Computed values

crystal; symmetry; system; functional; remark; result
rhombohedral Sn2Th2Sr3As6; R-3m, #166; -; r2SCAN+rVV10; -; ΔEf -1.2 eV per atom
orthorhombic La3Sr4Ge13; Cmcm, #63; -; r2SCAN; -; "shear modulus 25 GPa; E-modulus 65 GPa"
Bi2V2WMoO14; P-1; (001) surface; band alignment in G0W0 (on r2SCAN's bands); -; "G0W0 ionization potential 10.03 eV; G0W0 electron affinity of the most stable surface 6.80 eV"
trigonal MoB2S4; P3m1, #156; -; r2SCAN+rVV10; -; "shear modulus 43 GPa; E-modulus 104 GPa"
trigonal MnCoPbF6; P312, #149; -; HSE06; the magnetic order is undecided; total magnetic moment per atom 0.0 μB/atom
orthorhombic Ti5Mg2C2N5 (107) surface; Immm, #71; -; r2SCAN; -; surface energy σ 1.4 J m-2
tetragonal Ni2UP2; I4/mmm, #139; -; r2SCAN; -; "shear modulus 58 GPa; E-modulus 151 GPa"
tetragonal Th2CePbO8; P4/mmm, #123; -; r2SCAN; -; V/N 14 Å3/atom